{"compound": "free-standing brookite TiO2(100) slab with 6 cation layers", "system": "9.2 × 5.4 × 5.1 Å cell setting, each surface with 1 × (2 N in place of 3 O) per 28 Å² cell", "method": "r2SCAN on r2SCAN+rVV10 geometries", "remark": "not checked against measurements; these methods wrongly put other TiO2 phases below rutile", "energy relative to the bulk rutile (P42/mnm) phase and free NH3 and H2O at 0 K [meV per cation]": 1077.8, "E_bulk(parent crystal) − E_bulk(rutile, P42/mnm) [meV per cation]": -28.7}